Simulation summary

r2SCAN gives TmNi4B (P6/mmm) a boron electric field gradient (Vzz) of -0.61 ×10²¹ V/m², a η of the EFG at B of 0.00, a size of the B NMR quadrupolar coupling CQ of 0.600 MHz and a maximum boron nuclear quadrupole resonance (NQR) frequency of 0.300 MHz.
r2SCAN+rVV10 predicts that orthorhombic RbDy2CuSe4 (Cmcm) has an effective hole mass parallel to a of 0.34 m0, a c-axis hole effective mass of 1.2 m0 and a mh* (∥ b) of 2.2 m0.
r2SCAN + SOC gives monoclinic PtGeAs (P2_1/c) an electronic band gap at the r2SCAN+SOC level of 0.00 eV.
r2SCAN+rVV10 predicts that triclinic HgNiPaSe3 (P-1) has a magnitude of the Ni spin magnetic moment with spin-orbit coupling of 0.74 μB.